Compound; Space group; System; Method; Calculated band gap [eV]
AuGeP2(110); No. 122; 5.9-Å-thick slab; HSE06 hybrid DFT; 0.00